Calculated properties

TASK gives V_O near the a-HfO2/a-In3GaZn2O8 interface (d = 0.4 Å from interface 1 into a-HfO2, first shell 2 Hf / 1 In / 1 Zn) (remark: one site in one model; a metastable level in HSE06; includes a wider rearrangement of the stack; not converged with the cell's size; a lower structure may be missing; the same calculation in HSE06 missed its lab check) a (+2/+1) charge transition level above the a-In3GaZn2O8 VBM of 1.56 eV. TASK gives oxygen vacancy with incorporated nitrogen near the interface between amorphous Al2O3 and the amorphous In3GaZn2O8 beneath it (0.4 angstroms inside the In3GaZn2O8 (amorphous) from interface 1) (remark: one site in one model; the glass itself may hold the carrier; the passivant doesn't stay bonded at the defect; the same calculation in HSE06 missed its lab check) a (+2/+1) charge transition level above the a-In3GaZn2O8 VBM of 0.27 eV.